crystal	system	functional	remark	result
α-cristobalite SiO2(101) slab with single (Q3) silanols at a coverage of 4.9 nm⁻²	Cl atom (bonded to 2 Al) of intact adsorbed [AlMe2Cl]2, surface coverage 0.61 nm⁻²	HSE06 ΔSCF on r2SCAN+rVV10 geometries	not checked against measurements; partly dissociated, with a bond stretched by over 18%	core-level Cl 2p3/2 binding-energy shift (relative to Cl bonded to 2 Al in gaseous [AlMe2Cl]2) -0.81 eV
OH-terminated m-ZrO2(001) (7.5 bridging OH nm⁻²)	surface O atom (bonded to 2 Zr, and to Hf of the adsorbate; 0.1 Å below the adsorbate-free surface's top heavy atom; one of 2 alike) beside the adsorbed product of the step O-H* + O-Hf(NEtMe)3* → (O)2Hf(NEtMe)2* + HNEtMe (earlier: Hf(NEtMe)4 binds at O-H and loses NEtMe as HNEtMe), surface coverage 0.93 nm⁻²	r2SCAN+rVV10	the product may have lower forms	distance from O to its nearest bonded Zr neighbour 2.06 Å; d_max(O–Zr) 2.16 Å; O–Hf(ads) bond length 2.04 Å